Calculated properties

B2NSb, freestanding sheet, in-plane strain: +0.75%, biaxial by DFT (PBEsol) => lowest optical-branch frequency at the BZ center (negative for an imaginary mode) 123.3 cm-1